{"compound": "monoclinic Ba2PtSi", "space_group": "P21/m", "method": "r²SCAN", "reflectance (450 nm) [%]": 39, "reflectance (550 nm) [%]": 39, "reflectance (633 nm) [%]": 41, "reflectance (650 nm) [%]": 42}
{"compound": "beta-Ca3Al2N4", "method": "r²SCAN", "electron mass (along c) [m_e]": 0.74, "electron mass (along a) [m_e]": 1.6, "electron mass (along b) [m_e]": 2.3}
{"compound": "monoclinic Sr2CuRuO6", "space_group": "Cm", "method": "r2SCAN shifted to the HSE06 gap", "refractive index at long wavelengths": 3.43, "electronic permittivity": 11.8, "refractive index at 589 nm": 2.71, "birefringence at long wavelengths": 0.401, "birefringence at 589 nm": 1.577, "onset of direct absorption at 1 per μm [eV]": 1.42}
{"compound": "monoclinic Ca3Pt2Sn4", "space_group": "C2/m", "method": "r²SCAN", "states at the Fermi level [per eV per atom]": 0.38}